First-principles data

AsPS3 in No. 7 / r²SCAN+D3(BJ) / ρ: 2.907 g/cm^3 / mean nearest-neighbour distance: 2.156 Å / cell parameter a: 4.340 Å / unit-cell parameter b: 9.592 Å / c: 11.87 Å / lattice parameter β (conventional cell): 110.9 °
CsCuI2 in No. 129 / HSE06 hybrid DFT / ρ: 4.706 g/cm^3 / mean nearest-neighbour distance: 2.998 Å / cell parameter a: 5.483 Å / c: 10.57 Å / mean bond length between the Cu site and its 5 nearest neighbours: 2.846 Å
Li2SiS3 in No. 9 / r2SCAN meta-GGA / ρ: 1.965 g/cm^3 / mean nearest-neighbour distance: 2.202 Å / cell parameter a: 6.485 Å / c: 6.231 Å / lattice parameter β (conventional cell): 103.6 ° / mean bond length between the Li site and its 4 nearest neighbours: 2.449 Å [lab value: Li2SiS3 (equilibrium orthorhombic, Cmc21): density 1.97 g/cm³ (calculated from lattice parameters)]
HfSiS4 in No. 141 / r2SCAN meta-GGA / ρ: 4.440 g/cm^3 / mean nearest-neighbour distance: 2.204 Å / cell parameter a: 8.245 Å / c: 7.368 Å / average distance from the S site to its first coordination shell: 2.116 Å